clean NiSi(010) (Pnma setting, b the shortest axis), surface Ni atom (bonded to 4 Si, and to I of the adsorbate; 0.1 Å above the adsorbate-free surface's top heavy atom; one of 2 alike) beside intact adsorbed SiI4, at a coverage of 0.89/nm² by r²SCAN on r²SCAN+rVV10 geometries (remark: the thin slab distorts; the surface is metastable, as it has a lower form; partly dissociated, with a bond stretched by over 18%; at best metastable, as a reacted form is lower) → Bader atomic charge q(Ni) in the electronic ground state -0.45 e, Ni Bader charge (core-hole state, incl. hole charge) -0.06 e, max–min spread in initial-state Ni 2p3/2 chemical shifts among like atoms 0.07 eV
tetragonal niobium nitride (Nb4N3) in #139, vacancy-mediated migration of Ni, substitutional on the Nb site, paired with V_Nb by r2SCAN → Bader charge on Ni at the saddle point 0.49 e, Ni magnetic moment at the saddle point 0.9 Bohr magnetons, V_rel (saddle point) -5.8 Å3, shortest Ni-N interatomic distance at the saddle point 2.00 angstrom
cubic rhodium aluminide in #221, Ni_Rh center by r2SCAN → partial charge on nickel from Bader analysis -1.27 e, magnetic moment on the Ni atom 0 Bohr magnetons, defect relaxation volume -2.2 Å3, shortest Ni-Al interatomic distance 2.54 angstrom, shortest Ni-Rh interatomic distance 2.97 angstrom
an extra Ni atom in organosilicate glass (SiCOH) with one methyl group to three Si, charge 0, mean over cells by r2SCAN (remark: the glass is a bond-switching model) → Bader net charge qB of Ni at the initial site of the migration path -0.06 e, total magnetic moment in the initial state of migration 0.0 Bohr magnetons, first-neighbor distance of Ni at the starting point of the migration path 1.79 angstrom, deformation energy of the glass, initial site of the hop 3.68 eV
IrAl in Pm-3m, Ni on Ir's site at the antiphase boundary on (110), with a shift of 1/2[1-11], after sliding sideways from the ideal structure by r2SCAN → nickel Bader net charge at the nearest site to the fault plane -0.98 e, nearest-neighbour distance of Ni at the site closest to the fault plane 2.50 angstrom, Q_Bader(Ni), far from the fault -0.94 e, nearest-neighbor distance of Ni far from the fault 2.542 angstrom, ΔV_rel at a site remote from the fault plane -2.5 Å3
tetragonal ditungsten nitride in #141, interstitial Ni diffusion by r2SCAN → Bader charge on Ni at the saddle point -0.17 e, Ni magnetic moment at the saddle point 0 Bohr magnetons, V_rel (saddle point) 17.8 Å3, shortest Ni-N interatomic distance at the saddle point 2.03 angstrom, shortest Ni-W interatomic distance at the saddle point 2.16 angstrom
cubic hafnium monocarbide in #225, Ni_Hf center by r2SCAN → partial charge on nickel from Bader analysis 0.74 e, magnetic moment on the Ni atom 0 Bohr magnetons, defect relaxation volume -5.4 Å3, shortest Ni-C interatomic distance 2.29 angstrom
interstitial Ni in amorphous GeO2, q = 0, mean over supercells by r2SCAN (remark: a learned potential made the glass) → Bader net charge qB of Ni at the initial site of the migration path 1.33 e, total magnetic moment in the initial state of migration 2 Bohr magnetons, first-neighbor distance of Ni at the starting point of the migration path 1.86 angstrom, deformation energy of the glass, initial site of the hop 5.77 eV